DFT results

Compound & Space group & Case & experiment & Theory & Result \\
\hline
rhombohedral GaAlO$_{3}$ & R3c & (0001) biaxial strain, ε = +2.4% & - & LDA & lattice constant a 4.967 Å; lattice constant c 12.89 Å; density 5.234 g/cm³; mean distance to the nearest neighbour 1.898 Å; shortest distance from Ga to its first shell of neighbours 1.927 Å; longest distance from Ga to its first shell of neighbours 2.094 Å \\
monoclinic Zn$_{3}$HgS$_{3}$Te & Cm & -1.5% strain applied along the [001] axis & - & PBEsol & lattice constant a 14.92 Å; lattice constant b 3.979 Å; lattice constant c 6.787 Å; density 5.733 g/cm³; mean distance to the nearest neighbour 2.402 Å; shortest distance from S to its first shell of neighbours 2.348 Å \\
trigonal ordered Sc$_{0.5}$Ga$_{0.5}$N & P3m1 & under an applied pressure of 5 GPa & - & PBEsol & lattice constant a 3.334 Å; lattice constant c 5.155 Å; density 4.776 g/cm³; mean distance to the nearest neighbour 1.966 Å; mean distance from the Ga site to its 4 nearest neighbours 1.976 Å \\
rhombohedral NdBa$_{2}$SbO$_{6}$ & R$\bar{3}$ & -2.4% strain applied along the [0001] axis & - & PBEsol & lattice constant a 6.097 Å; lattice constant c 14.34 Å; density 6.872 g/cm³; mean distance to the nearest neighbour 2.187 Å; shortest distance from Ba to its first shell of neighbours 2.780 Å; longest distance from Ba to its first shell of neighbours 3.325 Å \\
tetragonal ordered Hf$_{0.5}$Ti$_{0.5}$N & P4/mmm & under an applied pressure of 5 GPa & - & PBEsol & lattice constant a 3.076 Å; lattice constant c 4.342 Å; density 10.28 g/cm³; mean distance to the nearest neighbour 2.171 Å; shortest distance from Ti to its first shell of neighbours 2.171 Å; longest distance from Ti to its first shell of neighbours 2.175 Å \\
rhombohedral CdCl$_{2}$ & R$\bar{3}$m & (0001) biaxial strain, ε = +1.5% & unstrained CdCl2 (R-3m): density = 4.05 g/cm³ (298 K); unstrained CdCl2 (hexagonal, R-3m): a = 3.854, c = 17.46 Å & PBE+D3(BJ) & lattice constant a 3.916 Å; lattice constant c 17.20 Å; density 3.999 g/cm³; mean distance to the nearest neighbour 2.666 Å; shortest distance from Cl to its first shell of neighbours 2.666 Å; longest distance from Cl to its first shell of neighbours 2.666 Å \\
orthorhombic Mo$_{2}$WNbTa$_{2}$ & Cmm2 & (100) biaxial strain, ε = +0.5% & - & r²SCAN & lattice constant a 3.207 Å; lattice constant b 4.645 Å; lattice constant c 13.54 Å; density 13.68 g/cm³; mean distance to the nearest neighbour 2.763 Å; shortest distance from Nb to its first shell of neighbours 2.770 Å \\
cubic ordered Hf$_{0.75}$Zr$_{0.25}$N & Pm$\bar{3}$m & - & - & PBEsol & lattice constant a 4.516 Å; density 12.31 g/cm³; mean distance to the nearest neighbour 2.258 Å \\